Formula	Space group	System	Functional	Remark	Result
RhCo2Ni3Al6	P4mm	-	DFT (r2SCAN)	-	density of states within about 0.4 eV of the Fermi level 0.399 states/eV per atom; spin polarisation near the Fermi level 6.87 %; largest spin moment on one atom 0.698 μB
Ti3AlC	Pm-3m	Zn substituting for Ti, 1 in 24	DFT-PBEsol	-	density of states within about 0.4 eV of the Fermi level 0.642 states/eV per atom
Sb5Se8	F-43m	substitutional S on the Se site (S_Se) (3-fold site), 1-in-32 replacement	rev-vdW-DF2	doubtful: the cells may differ in a second way, such as a distortion that only some of them made, so their differences needn't come from the stated change	density of states within about 0.4 eV of the Fermi level 0.223 states/eV per atom
PrMo2Si2C	P4/mmm	-	DFT (r2SCAN)	-	density of states within about 0.4 eV of the Fermi level 0.489 states/eV per atom
Sc2Ag3Ga2	C2/m	-	HSE03	-	density of states within about 0.4 eV of the Fermi level 0.465 states/eV per atom
Ni15AgB8	Imm2	-	AM05	-	density of states within about 0.4 eV of the Fermi level 0.616 states/eV per atom
Mo2P3	P-6m2	-	DFT (LDA)	-	density of states within about 0.4 eV of the Fermi level 0.219 states/eV per atom
HfSnSe2Te2	P-3m1	neutral Sn-on-Se antisite defect (Sn_Se), 24-atom simulation cell	rev-vdW-DF2	-	density of states within about 0.4 eV of the Fermi level 0.313 states/eV per atom
FrCrN2	Fd-3m	substitutional Mo on the Cr site (Mo_Cr), 1-in-8 replacement	optB88-vdW	-	density of states within about 0.4 eV of the Fermi level 0.433 states/eV per atom
Hf3Rh4In	R-3m	-	TM	-	density of states within about 0.4 eV of the Fermi level 0.704 states/eV per atom
Ca3Mg4Ge4	C2/m	neutral Ca vacancy (V_Ca) (13-fold site), 33-atom simulation cell	DFT-PBEsol	-	density of states within about 0.4 eV of the Fermi level 0.217 states/eV per atom
In3Al2N3As2	Cm	neutral In vacancy (V_In) (site 1 of 3), 30-atom simulation cell	DFT (r2SCAN)	-	density of states within about 0.4 eV of the Fermi level 0.226 states/eV per atom
rutile vanadium(IV) oxide	-	-	OFR2	-	density of states within about 0.4 eV of the Fermi level 0.491 states/eV per atom; spin polarisation near the Fermi level 95.56 %; largest spin moment on one atom 1.068 μB
TiTaAlC	P-6m2	B substituting for C, 1 in 8	r2SCAN+SOC	-	density of states within about 0.4 eV of the Fermi level 0.309 states/eV per atom
Y8PtSe3S4	R-3m	neutral S-on-Se antisite defect (S_Se), 32-atom simulation cell	DFT-PBEsol	-	density of states within about 0.4 eV of the Fermi level 0.462 states/eV per atom
InAl5N5As	P3m1	substitutional C on the N site (C_N) (site 1 of 5), 1-in-15 replacement	HISS	-	density of states within about 0.4 eV of the Fermi level 0.041 states/eV per atom
MoW3Te8	Pm	-	r2SCAN+SOC	-	density of states within about 0.4 eV of the Fermi level 0.241 states/eV per atom
niobium subcarbide (Nb2C)	P-3m1	-	AM05	-	density of states within about 0.4 eV of the Fermi level 0.513 states/eV per atom
ThIr2Ge2	Cmme	-	DFT-PBEsol	-	density of states within about 0.4 eV of the Fermi level 0.509 states/eV per atom
hexagonal hafnium diboride	-	substitutional Ta on the Hf site (Ta_Hf), 1-in-8 replacement	DFT (LDA)	-	density of states within about 0.4 eV of the Fermi level 0.138 states/eV per atom
TaMo3S7Se	P3m1	-	optB86b-vdW	-	density of states within about 0.4 eV of the Fermi level 0.197 states/eV per atom
YScInAl	F-43m	-	DFT (LDA)	-	density of states within about 0.4 eV of the Fermi level 0.608 states/eV per atom
ZnMn2Te4	I4_1/amd	substitutional Cd on the Zn site (Cd_Zn), 1-in-4 replacement	DFT-PBEsol	-	density of states within about 0.4 eV of the Fermi level 0.675 states/eV per atom; spin polarisation near the Fermi level -1.76 %; net spin moment of the cell 30.05 μB; largest spin moment on one atom 3.707 μB
omega-phase titanium	-	-	SOGGA11	-	density of states within about 0.4 eV of the Fermi level 1.179 states/eV per atom
SrPd4In	F-43m	substitutional Au on the Pd site (Au_Pd), 1-in-16 replacement	TM	-	density of states within about 0.4 eV of the Fermi level 0.451 states/eV per atom
Ba2AuAg3Sn4	P-4m2	-	r2SCAN+SOC	-	density of states within about 0.4 eV of the Fermi level 0.461 states/eV per atom
Pd3Au12In	P4/mmm	neutral Pd vacancy (V_Pd) (site 2 of 2), 32-atom simulation cell	hybrid DFT (HSE06)	-	density of states within about 0.4 eV of the Fermi level 0.230 states/eV per atom
LaScGa6	P4/mmm	-	r2SCAN-L	-	density of states within about 0.4 eV of the Fermi level 0.439 states/eV per atom
IrAl3	P63/mmc	As substituting for Ir, 5.56% As	MS-PBEl	-	density of states within about 0.4 eV of the Fermi level 0.210 states/eV per atom
Ca2Mg10Al3Ga	C2	-	DFT-PBEsol	-	density of states within about 0.4 eV of the Fermi level 0.379 states/eV per atom
HfRh6SiP3	P-6	-	LAK	-	density of states within about 0.4 eV of the Fermi level 0.423 states/eV per atom
ThPt4Ge12	Im-3	-	hybrid DFT (HSE06)	-	density of states within about 0.4 eV of the Fermi level 0.379 states/eV per atom